## amorphous 1:3:2 indium-gallium-zinc oxide, Ga atom (bonded to 4 O; 2.43 Å from the defect) at an O vacancy with one H 3.8 Å away (charge -1; as H on metal; the missing O was bonded to 3 Ga; the metals nearest to the vacant site are Ga at 1.4 Å, In at 2.1 Å, Zn at 2.4 Å, Ga at 3.3 Å and Ga at 3.4 Å)
r²SCAN results
remark: not checked against measurements; a learned potential made the glass; metals trap two of the electrons, and in HSE06 such forms are almost never as stable as charge +1; without the cell's charged background, about 0.2 eV higher per unit of positive charge; with the core hole its sign may differ
Ga 1s XPS binding energy shift (initial-state approximation) referenced to the mean of all Ga sites in the defect-free film: -0.01 eV
initial-state Ga 1s core-level binding energy shift relative to the same atom in the defect-free structure: -0.15 eV

## single Pb atom on free-standing graphene with a divacancy co-doped by N and O alternating over its 4 rim sites
HSE06+rVV10 on r2SCAN+rVV10 geometries results
remark: not checked against measurements
through-sheet diffusion barrier from where the atom lands: 2.95 eV

## unsupported ultrathin film of rutile-phase GeO$_2$ (P42/mnm) consisting of 6 cation planes parallel to (100), 2×2 in-plane cell, uptake of 5 H$_2$O per face per 51 Å²
r2SCAN+rVV10 results
remark: not checked against measurements
average Bader charge of surface H$_2$O not bonded to any cation: 0.01 e

## TiO$_2$:In,H (rutile, 2 In_Ti + 2 H_i in 8 f.u.), Pm-symmetry configuration, lowest in energy of those found, stress σ = 0
DD-PBE0 on r2SCAN+rVV10 geometries results
remark: not checked against measurements
calculated electronic band gap: 3.8 eV

## zinc blende aluminium arsenide (F$\bar{4}$3m), vacancy-Si pair (VAl–SiAl), charge -2, Cs symmetry, atom: the defect's Si, with 4 As as neighbours
r²SCAN results
Einstein frequency along the stiffest axis (all other atoms fixed): 357 cm-1
ν̃_E (intermediate-stiffness axis, all other atoms fixed): 324 cm-1
Einstein wavenumber along the softest principal axis (all other atoms fixed): 323 cm-1
ω$_E$ (stiffest axis, all other atoms clamped, 64-site cell, 1 k-point): 355 cm-1

## reaction MoCp2Cl2* → MoCpCl2* + (Cp)* on Mo(110) precovered with 6.8 Cl per nm², cell cross-section 1.75 nm^2
harmonic transition-state theory on r2SCAN+rVV10//rev-vdW-DF2 results
remark: the same calculation in rev-vdW-DF2 missed its lab check on clean surfaces' barriers; an adsorbed state may be short-lived; the path may rise further; only an estimate, as no saddle converged; may be too fast, as any rise to the separated fragments isn't counted
200 °C forward rate constant, log10(k/s⁻¹): -1.7
300 °C forward rate constant, log10(k/s⁻¹): 0.8
400 °C forward rate constant, log10(k/s⁻¹): 2.5

## bare WC(0001), ending in W, ordered monolayer of the phosphonic acid C6H7O3P (R-PO(OH)2 → RPO3H* + ½ H2, R = phenyl), 3.42 molecules per nm², 1 per cell
optB88-vdW on rev-vdW-DF2 geometries results
remark: not checked against measurements
monolayer formation energy per molecule from the uncoated substrate and the vapor (negative values favorable): -3.10 eV

## hafnium zirconate (Pc), O-Ta pair (O$_\text{i}$–Ta$_\text{Hf}$), polar orthorhombic phase, Hf and Zr in alternate (001) planes, charge -2, spin 1/2, about C1 symmetry, nucleus: O with 1 Ta at 2.03 Å, 1 Hf at 2.12 Å and 1 Zr at 2.18 Å, 2.03 Å from the atom with the most spin
HSE results
isotropic hyperfine parameter a for ¹⁷O: 0.42 MHz
electron–nuclear dipolar coupling constant T for ¹⁷O (A∥ = A$_{iso}$ + 2T): -4.90 MHz
oxygen-17 quadrupole coupling constant (QCC): 2.47 MHz
asymmetry parameter of the electric-field-gradient (EFG) tensor: 0.33
Voronoi atomic spin population ρ: 0.045 electrons
integrated p spin density inside the atomic PAW sphere: 0.014 electrons

## SiO$_2$ on the polar planes of GaN, O atom (bonded to 1 Si at 1.54 Å and 1 Ga at 1.85 Å with an angle of 155°; 2.6 Å from the defect's centre; 1.0 Å into the amorphous SiO2 from the interface at the Ga face (0001) of GaN) at an O vacancy (charge +2; 0.7 Å into the amorphous SiO2 from the interface at the Ga face (0001) of GaN) in a stack
PBEsol ΔSCF on HSE06 geometries results
remark: atoms' shifts narrowly missed their lab check; one small model of the interface
E$_B$ − ⟨E$_B$⟩ for O 1s (average taken inside the amorphous SiO$_2$ without the defect): 0.74 eV
initial-state O 1s CLS vs. the mean line of the defect-free a-SiO$_2$ interior: 1.66 eV
final-state relaxation component of the oxygen 1s photoemission shift from the average line inside the amorphous SiO$_2$ before the defect is introduced: -0.92 eV

## a-InZnO (In:Zn = 1:2), 24 In atoms, quenched sample no. 3, free of defects
HSE06 on r2SCAN geometries results
remark: such values missed their lab check, which had only other elements; a learned potential made the glass
average absolute nuclear quadrupole coupling constant C_Q of ¹¹⁵In across all sites: 190 MHz
mean absolute ¹¹⁵In quadrupolar coupling constant C_Q over the 9 sites coordinated by 5 O atoms: 215 MHz
mean absolute ¹¹⁵In quadrupolar coupling constant C_Q over the 14 sites coordinated by 6 O atoms: 178 MHz

## monoclinic hafnium(IV) oxide, Sn-N pair (SnHf–NO), charge 0, spin 1/2, on the O site with 3 Hf at a mean 2.08 Å, about C1 symmetry, nucleus: Sn with 5 O at 2.03 to 2.15 Å and 1 N at 2.06 Å, part of the defect, 2.06 Å from the atom with the most spin
HSE results
remark: this charge is never the stable one; the isotropic part lacks core polarization
smallest-magnitude principal value of the ¹¹⁹Sn hyperfine tensor: 466 MHz
intermediate-magnitude principal value of the ¹¹⁹Sn hyperfine tensor: 477 MHz
tin-119 hyperfine tensor eigenvalue with the largest absolute value: 502 MHz

## α-aluminum(III) oxide, Zn-La pair (ZnAl–LaAl), charge 0, spin 1/2, about C1 symmetry, nucleus: Al with 6 O at 1.85 to 1.96 Å, 1.9 Å from the atom with the most spin
r2SCAN on HSE06 geometries results
²⁷Al nuclear quadrupole coupling constant (NQCC): 2.85 MHz
Voronoi atomic spin population ρ: 0.001 electrons

## TS of the oxidative addition CoCl$_2$(g) + SiH$_2$Cl$_2$(g) → Co(SiH$_2$Cl)Cl$_3$(g), sextet path
ωB97X-D3(BJ) results
absolute value of the imaginary frequency: 50 cm-1
Hirshfeld charge of the first reactant fragment: -0.08 e
net spin population on the first reactant fragment: 4.68

## pristine Si(001)(2×1), band of the scissor of GeH2 bonded to two Ge (mixed with the scissor of GeH2 bonded to Ge; one mode per cell) at the reacting site after the step Ge2H6(g) → Ge2H5* + H* (at neighbouring atoms of two dimers in one row (bare Si and bare Ge)), supercell cross-section 2.4 nm²
rev-vdW-DF2 results
remark: the product may have lower forms
harmonic vibrational wavenumber ν̃: 811 cm-1

## a free-standing (101) film of 6 cation layers cut from tetragonal (P42/nmc) ZrO2, indexed on a 3.6 × 3.6 × 5.2 Å cell, bare, doped with 1 Zn for Zr and 1 O vacancy per 45 Å² cell, dopants in the outermost cation layer
one-shot HSE06 on r2SCAN+rVV10 orbitals and geometries results
remark: not checked against measurements; the doped film is only metastable; the k-mesh can miss a band edge
ionisation energy at the face closer to the dopants: 7.30 eV
ionisation potential of the surface furthest from the dopants: 7.30 eV
χ (dopant-side surface): 2.38 eV
EA (far face): 2.38 eV
calculated electronic band gap (counting any surface states): 4.9 eV

## α-cristobalite SiO$_2$(101) surface with 4.9 single silanol groups/nm², reaction O-SiH2(NHtBu)* + NH2 → O-SiH(NHtBu)* + NH3 (hydrogen abstraction by a radical; following O-H* + SiH2(NHtBu)2 → O-SiH2(NHtBu)* + tBuNH2; the grafted Si is bonded to one O of the surface), slab area 1.63 nm² per cell
HSE06-D3(BJ)//r2SCAN+rVV10 with a ωB97M-V cluster correction results
remark: not checked against measurements; no other adsorption site was searched
energy of adsorption of the unreacted species (exothermic taken as negative): -0.50 eV

## ZrO$_2$:Se in the polar Pca21 orthorhombic phase, 3.12% anion-site substitution, homogeneous switching, Pca2_1 → Pbcm → Pca2_1 with O crossing the cation planes, stress-free Zr$_{32}$O$_{62}$Se$_2$ cell
GGA-PBEsol results
remark: not checked against measurements
barrier height for polarization switching: 81.9 meV per formula unit
energy difference between the reversed and initial states at fixed dopant positions: 0.2 meV per formula unit
half the switched polarization along c: 56.1 μC cm⁻²

## 3C-carborundum, B-B pair (BC–BC), 3C polytype, charge -1, spin 1/2, about C2v symmetry, nucleus: B with 4 Si at 1.92 to 1.97 Å, part of the defect and with the most spin, mean of 2 alike
HSE results
remark: in a test radical the isotropic part was over 25% off the all-electron value
¹¹B isotropic HFCC: 22.6 MHz
b(¹¹B) (A∥ = a + 2b): 17.2 MHz

## 6-atom niobium cluster on the (100) surface of copper, unreacted adsorbed state
RPBE results
remark: the same calculation in r2SCAN+rVV10 missed its lab check
energy difference between heaped or upright and flat-lying structures (former minus latter): 0.83 eV

## sixfold-coordinated site on the α-AlF$_3$ (01$\bar{1}$2) surface, reaction Al* + 3 F* + Hacnac(g) → Al vacancy + AlF2(acnac)(g) + HF(g) (acnac = 4-iminopent-2-en-2-olate) at a top Al atom (originally bonded to 6 F), 1.92 nm^2 surface supercell
rev-vdW-DF2//r2SCAN+rVV10 results
remark: r2SCAN+rVV10 missed its lab check on which materials etch
energy of the overall reaction per atom removed: 3.87 eV

## 2H-decorated Si vacancy near the Si$_4$O$_5$N$_2$/Si(001) interface, at a depth of 1.0 Å in the Si from interface 1
HSE results
remark: one site in one model; this method missed its lab check
Fermi contact coupling of 29Si at the atom carrying the most spin, charge state +1: -288.9 MHz

## antipolar o-HfO$_2$ (Pbca) with 6.25% of cation sites occupied by Al and 6.25% by Nb, lattice-matched to the polar phase's (001) plane under -2% biaxial strain, own minimum-energy orientation, cation disorder from a single Hf$_{28}$Al$_2$Nb$_2$O$_{64}$ SQS
DFT-LDA results
remark: not checked against measurements
pseudocubic lattice parameter, shortest axis: 4.842 Å
b$_{pc}$ (a$_{pc}$ ≤ b$_{pc}$ ≤ c$_{pc}$): 5.075 Å
length of the longest pseudocubic cell edge: 5.148 Å

## the reaction CH3C(CH2)CH2* → tmm* + H* on Al-terminated Ni2Al3(10-11), tmm: trimethylenemethane
optB88-vdW//rev-vdW-DF2 results
remark: not checked against measurements
reaction energy with each species adsorbed separately: -0.54 eV

## amorphous In-Ga-Zn oxide (In:Ga:Zn = 2:1:3), O atom (bonded to 3 In; 3.17 Å from the defect) at an O vacancy holding one H (charge +1; as H on metal; the missing O was bonded to 2 In and 2 Zn; nearest metals Zn at 2.0 Å, In at 2.1 Å, In at 2.4 Å, Zn at 2.5 Å and Zn at 3.5 Å)
r²SCAN results
remark: not checked against measurements; a learned potential made the glass; without the cell's charged background, about 0.2 eV higher per unit of positive charge; with the core hole its sign may differ
O 1s XPS binding energy shift (initial-state approximation) referenced to the mean of all O sites in the defect-free film: -0.11 eV
initial-state O 1s core-level binding energy shift relative to the same atom in the defect-free structure: 0.08 eV

## 2H-aluminium nitride, Au substitutional on Al (AuAl), charge +1, spin 3/2, about C3v symmetry, nucleus: N with 4 Al at 1.87 to 1.90 Å, 4.8 Å from the atom with the most spin, mean of 6 alike
DD-PBE0 on HSE06 geometries results
isotropic ¹⁴N hfcc: 0.75 MHz
¹⁴N anisotropic hyperfine constant b (A∥ = a + 2b): 0.54 MHz
e²Qq/h (¹⁴N): -0.04 MHz
Voronoi atomic spin population ρ: 0.026 electrons

## cubic boron monoarsenide (F$\bar{4}$3m), Sb substitutional on B (SbB), lowest formation energy configuration for each q
r²SCAN results
remark: not checked against measurements
principal value of the isotropic elastic dipole tensor, P, for q = +1 and E$_F$ = E$_{VBM}$ (positive = expansive): 22.8 eV

## outward diffusion of hydrogen at the ε-TaN(10$\bar{1}$1) surface with N termination, H coverage 9.5 atoms/nm² (8 per cell), most weakly bound atom moving from its most stable subsurface site (depth ≤ 2.15 Å) to its most stable surface site, the rest staying adsorbed
r2SCAN+rVV10 on rescaled rev-vdW-DF2 geometries results
remark: not checked against measurements; the highest saddle may be that of a move along the surface; the saddle leads to a state with another adatom moved; not the effective barrier, as the route passes a lower minimum that would trap the atom
saddle-point energy relative to the initial site, ZPE not included: 1.38 eV

## wurtzite AlN with Zn on 16.7% of the cation sites and Hf on 16.7% of the cation sites, (0001) film at -3% biaxial strain, one quasi-random Al32Zn8Hf8N48 cell, uniform polarization reversal through the layered hexagonal structure
GGA-PBEsol results
remark: the same calculation in r2SCAN+rVV10 missed its lab check; real films switch at far lower fields
intrinsic E$_c$ from the steepest slope of the path (forward): 41.3 MV/cm
backward-switching intrinsic E$_c$, from the steepest gradient of the energy–polarization path: 41.2 MV/cm

## reaction Zr(CH3O)(MeCp)2* → Zr(CH3O)(MeCp)* + (MeCp)* on Si-terminated ZrSi2(021) (axes c < a < b)
r2SCAN+rVV10//rev-vdW-DF2 results
remark: the same calculation in rev-vdW-DF2 missed its lab check; a much lower path may exist
activation energy (E$_a$) relative to the adsorbed reactant state: 1.19 eV

## amorphous InGaZnO4, one Kr atom
transition-state theory on rev-vdW-DF2 on r2SCAN+rVV10 geometries results
remark: not checked against measurements; a learned potential made the glass; uncertain by an order of magnitude or more; a real film may be far more permeable; in some cells a lower path may be missing, or the gas only turns or shifts at the saddle, or one of the path's saddles is unconfirmed, so the barrier may be too low
log10 P (P in mol m⁻¹ s⁻¹ Pa⁻¹, dilute gas, 25 °C, median of 5 cells): -99.1
log10 P (P in mol m⁻¹ s⁻¹ Pa⁻¹, dilute gas, 200 °C, median of 5 cells): -67.8
log10 P (P in mol m⁻¹ s⁻¹ Pa⁻¹, dilute gas, 400 °C, median of 5 cells): -52.0

## Ga vacancy with added 2 H near the interface of Al2O3 on As-terminated In0.5Ga0.5As(001), top interface Al$_2$O$_3$/In$_{0.5}$Ga$_{0.5}$As(001) with As termination, no. 1, 5.4 Å on the In$_{0.5}$Ga$_{0.5}$As side
HSE results
remark: one site in one model; the defect moves or rebonds away from this site; not checked against measurements
binding energy (positive if bound) relative to 2 separate atoms of interstitial H 9.1 Å into the In0.5Ga0.5As (Fermi level at the VBM of In0.5Ga0.5As): 1.25 eV
binding energy (positive if bound) relative to 2 separate atoms of interstitial H 9.1 Å into the In0.5Ga0.5As (Fermi level at mid-gap of In0.5Ga0.5As): 2.23 eV
binding energy (positive if bound) relative to 2 separate atoms of interstitial H 9.1 Å into the In0.5Ga0.5As (Fermi level at the CBM of In0.5Ga0.5As): 3.27 eV

## silicon carbodiimide nitride (Aea2), In substitutional on C (InC)
DD-RSH-CAM results
nearest-neighbor In-N distance (charge state +3): 2.12 Å
off-center displacement of In (charge state +3): 2.30 Å
nearest-neighbor In-N distance (charge state +2): 2.03 Å
off-center displacement of In (charge state +2): 1.92 Å
nearest-neighbor In-N distance (charge state +1): 1.92 Å
off-center displacement of In (charge state +1): 1.49 Å